DFT results

A substitutional nitrogen impurity at the oxygen site (N(O)) in monoclinic hafnia (P2_1/c, #14) (Wyckoff position 4e, coordinated by 3 Hf and 1 O at an average distance of 2.19 Å) was studied in DD-RSH-CAM (remark: an unsure finite-size correction; the carriers may be the host's own; a charge may not be stable; this method missed its lab check), where its transition level above valence band (+5/+4) equals 0.97 eV and its transition level below conduction band (+5/+4) equals 5.82 eV.
A substitutional chlorine impurity at the carbon site (Cl(C)) in 4H-silicon carbide (energetically preferred configuration in each charge state) was studied in r²SCAN (remark: the spin is unsure; not checked against measurements), where its transition level above valence band (+2/+1) equals 1.71 eV, its pressure coefficient of the transition level's height above the valence band (+2/+1) equals 4 meV/GPa and its pressure coefficient of the transition level's depth below the conduction band (+2/+1) equals -1 meV/GPa.
Interstitial vanadium in silicon was studied in r²SCAN with HSE06 band edges (remark: a lower state may be missing; less sure for a partly filled d or f shell), where its transition level above valence band (+2/+1) equals 0.43 eV, its transition level below conduction band (+2/+1) equals 0.71 eV, its transition level above valence band (+1/0) equals 0.86 eV and its transition level below conduction band (+1/0) equals 0.28 eV.
Within r²SCAN, Li on Al's site next to a vacancy of N in wurtzite AlN (P63mc) (in its lowest form at each charge) (remark: not checked against measurements) is found to have a transition level above valence band (+1/0) of 1.24 eV, a pressure coefficient of the transition level's height above the valence band (+1/0) of -26 meV/GPa and a pressure coefficient of the transition level's depth below the conduction band (+1/0) of 68 meV/GPa.
a single W-for-Se substitution in a freestanding 2H-WSe2 monolayer strained in plane to ε_xx = ε_yy = +2% was studied in HSE06 (remark: such values missed their lab check), where its transition level above valence band (+2/+1) equals -0.36 eV, its transition level below conduction band (+2/+1) equals 2.16 eV, its transition level relative to the vacuum level (+2/+1) equals -5.92 eV, its transition level above valence band (+1/0) equals 0.49 eV, its transition level below conduction band (+1/0) equals 1.31 eV and its transition level relative to the vacuum level (+1/0) equals -5.08 eV.
N on O's site in amorphous InGaZnO4 (at an O site originally bonded to Ga at 1.88 Å, Zn at 2.06 Å, Ga at 2.15 Å, In at 2.18 Å) was studied in HSE06 (remark: a learned potential made the glass; not checked against measurements, and a related check on crystals missed; one site in one model; may include the glass's own relaxation; includes a lasting rearrangement of the glass), where its transition level above valence band (+1/-1) equals 1.35 eV.
A substitutional silicon impurity at the sulfur site (Si(S)) in 2H-molybdenum disulphide (P6_3/mmc, #194) was studied in r²SCAN+rVV10 with HSE06 band edges, where its transition level above valence band (-1/-2) equals 1.14 eV and its transition level below conduction band (-1/-2) equals 0.34 eV.
Within r²SCAN, the gallium vacancy next to interstitial hydrogen (V(Ga)–H(i)) in gallium(III) nitride (total magnetic moment 2 μB for q = 0 and 1 μB for q = -1) (remark: the spin is unsure; this method missed its lab check) is found to have a transition level above valence band (0/-1) of 0.86 eV and a transition level below conduction band (0/-1) of 1.51 eV.
Within r²SCAN+rVV10 with HSE06 band edges + a hydrogenic model with r²SCAN's band mass, interstitial potassium (K(i)) in tungstenite (tungsten disulphide) (P6_3/mmc, #194) (remark: a lower state may be missing) is found to have a transition level above valence band (+1/0) of 1.50 eV and a transition level below conduction band (+1/0) of 0.08 eV.
A substitutional magnesium impurity at the silicon site next to a substitutional oxygen impurity at the nitrogen site (Mg(Si)–O(N)) in beta-silicon nitride (energetically preferred configuration in each charge state) was studied in r²SCAN (remark: its two charges lie on unlike sites or axes; not checked against measurements), where its transition level above valence band (0/-1) equals 0.05 eV, its pressure coefficient of the transition level's height above the valence band (0/-1) equals -2 meV/GPa and its pressure coefficient of the transition level's depth below the conduction band (0/-1) equals 16 meV/GPa.
Within HSE06, Se-for-S substitution in a freestanding 1T-phase SnS2 monolayer (remark: the defect holds the carrier little better than the perfect sheet does; a charge is only barely stable; such values missed their lab check) is found to have a transition level above valence band (+2/0) of 0.16 eV, a transition level below conduction band (+2/0) of 2.36 eV and a transition level relative to the vacuum level (+2/0) of -7.28 eV.
Within r²SCAN with HSE06 band edges, interstitial copper (Cu(i)) in trigonal yttrium oxyfluoride (remark: a lower state may be missing; less sure for a partly filled d or f shell; the host's gap may be too narrow) is found to have a transition level above valence band (+2/+1) of 1.63 eV, a transition level below conduction band (+2/+1) of 5.01 eV, a transition level above valence band (+1/-1) of 5.34 eV and a transition level below conduction band (+1/-1) of 1.30 eV.